- H interstitial near the Si₃N₄/GaN(11̄00) interface, distance to interface 2 = 4.6 Å, in a-Si₃N₄, CN(N) = 1 at q = +1, CN(Si) = 1 at q = -1: DFT-HSE06 (remark: one site in one model; a metastable level; this method missed its lab check; includes rebonding) vertical CTL from q = -1 to q = 0 with respect to the GaN VBM 1.02 eV, relaxation energy after the vertical transition from charge -1 to 0 0.57 eV, ΔQ (0/-1) 5.3 amu^½ Å
- O interstitial near the SiO₂/GaN(11̄00) interface, 5.4 Å into the GaN from interface 1, bonded to 4 Ga at charge +2, bonded to 1 Ga + 1 N at charge 0: DFT-HSE06 (remark: one site in one model; includes a wider rearrangement of the stack; the defect moves or rebonds away from this site; this method missed its lab check; includes rebonding) vertical CTL from q = +2 to q = +1 with respect to the GaN VBM 2.18 eV, relaxation energy after the vertical transition from charge +2 to +1 0.97 eV, vertical CTL from q = +1 to q = +2 with respect to the GaN VBM 0.10 eV, relaxation energy after the vertical transition from charge +1 to +2 1.11 eV, ΔQ (+2/+1) 3.0 amu^½ Å
- an Al vacancy near the interface of pseudomorphic Al0.5Ga0.5N on GaN(0001), 3.5 Å into the Al0.5Ga0.5N from interface 2, the N face, (000-1), of GaN against Al0.5Ga0.5N, at a site bonded to 4 N: DFT-HSE06 (remark: one site in one model; a metastable level; the defect moves or rebonds away from this site; not converged with the cell's size; this method missed its lab check; includes rebonding) vertical CTL from q = +3 to q = +2 with respect to the GaN VBM 2.01 eV, relaxation energy after the vertical transition from charge +3 to +2 1.09 eV, vertical CTL from q = +2 to q = +3 with respect to the GaN VBM -0.24 eV, relaxation energy after the vertical transition from charge +2 to +3 1.16 eV, ΔQ (+3/+2) 4.2 amu^½ Å